| Compound | Space group | Case | Functional | Result |
|---|---|---|---|---|
| FeB-type LaSi | - | neutral vacant La site (VLa), Si-rich case, periodic cell with 32 atoms | DFT (PBEsol) | defect formation enthalpy ΔHf 1.58 eV |
| rhombohedral GaInPAs | R3m, rhombohedral | - | hybrid DFT (HSE06) | calculated band-gap energy 0.87 eV |
| cubic MnMg | Pm-3m, cubic | Cu incorporated on the Mn sublattice (CuMn), substituted fraction x = 1/16 | DFT (PBEsol) | ΔE_sub -0.69 eV |
| rhombohedral Sb2Te3 | R-3m, rhombohedral | sheet, 2 ML | hybrid DFT (HSE06) | ionisation energy 4.83 eV |